{"formula": "amorphous InGaZnO4 generated with a cooling rate of 270 K/ps", "case": "Ga atom (bonded to 4 O; 3.16 Å from the defect) at an O vacancy holding one H (charge -1; as H on metal; the missing O was bonded to 2 In and 1 Zn; nearest metals In at 1.9 Å, In at 2.0 Å, In at 2.6 Å, Ga at 3.2 Å and Ga at 3.3 Å)", "xc": "HSE06 on r2SCAN geometries", "remark": "such values missed their lab check; a learned potential made the glass; metals trap two of the electrons, and in HSE06 such forms are almost never as stable as charge +1; includes a lasting rearrangement of the glass", "quadrupole interaction constant C_Q of the ⁷¹Ga nucleus [MHz]": -7.9}
{"formula": "clean Ru(0001) surface", "case": "adsorbed product of the step Me* → CH2* + H* (earlier: Me is adsorbed alone), surface coverage 0.99 nm⁻²", "xc": "r2SCAN on r2SCAN+rVV10 geometries", "remark": "the product may have lower forms", "WF after adsorption [eV]": 4.82}
{"formula": "amorphous SiO2 surface with an OH density of 4.1 nm⁻²", "case": "TiCl4 adsorbed on a full inhibitor layer of acetic acid (bound by AcOH + OH* → C2H3O2* + H2O; 3.4 per nm²), surface cell area 1.45 nm²", "xc": "transition-state theory on rev-vdW-DF2//r2SCAN+rVV10", "remark": "not checked against measurements; one patch of a glass that a learned potential made; the slab has a lower form; with estimated vibrations", "Arrhenius activation energy of molecular desorption at 250 °C [eV]": 0.64, "150 °C rate constant for desorption as the intact molecule, as log10(k/s⁻¹)": 9.9, "250 °C rate constant for desorption as the intact molecule, as log10(k/s⁻¹)": 11.4, "350 °C rate constant for desorption as the intact molecule, as log10(k/s⁻¹)": 12.4}
{"formula": "clean Si(100)-p(2×2) with buckled dimers", "case": "surface Si atom (bonded to 3 Si, and to Si of the adsorbate; 0.3 Å below the adsorbate-free surface's top heavy atom) beside reacted SiCl4 (split into Cl3Si (on Si) and Cl (on Si)), surface coverage 0.85 nm⁻²", "xc": "r2SCAN+rVV10", "remark": "other products may be lower", "shortest Si–Si bond length [Å]": 2.35, "upper end of the Si–Si bond-length range [Å]": 2.41, "d(Si_surf–Si_ads) [Å]": 2.32}
{"formula": "glassy HfO2", "case": "reaction Hf-O + H2 → Hf-H + H-O of one molecule with one Hf-O bond, minimum encountered when sampling such bonds", "xc": "rev-vdW-DF2 on r2SCAN+rVV10 geometries", "remark": "the same calculation in r2SCAN+rVV10 missed its lab check on reaction energies; a learned potential made the glass; the search is unsure in glasses with a metal; the attacked bond doesn't fully break", "ΔE_rxn (vs. free molecule + empty glass, negative = favourable) [eV]": 0.22}